Computed values

[transition-state theory on optB88-vdW//r2SCAN+rVV10] bare ruthenium(0001), bis(cyclopentadienyl)ruthenium adsorbed on a full inhibitor layer of butanal (bound by butanal → C4H7O* + ½ H2; 3.8 per nm²), 1.57 nm² supercell (remark: not checked against measurements; with estimated vibrations): Arrhenius activation energy of molecular desorption (250 °C) = 0.71 eV, log10 of the rate constant of molecular desorption in s⁻¹ (150 °C) = 7.8, log10 of the rate constant of molecular desorption in s⁻¹ (250 °C) = 9.4, log10 of the rate constant of molecular desorption in s⁻¹ (350 °C) = 10.5